Calculated properties

* bond-breaking step H2O* → OH* + H* on chlorine-precovered ruthenium (0001), 6.9 Cl nm⁻², slab area 1.02 × 10⁻¹⁴ cm² per cell: r²SCAN+rVV10//rev-vdW-DF2 (remark: the same calculation in rev-vdW-DF2 missed its lab check on clean surfaces' barriers) activation barrier from the adsorbed reactant 1.40 eV, reverse activation barrier from the separately adsorbed products 0.78 eV, energy of the transition state relative to the gas-phase reactant 0.52 eV, energy of the transition state less that on the clean surface, both relative to the gas 0.40 eV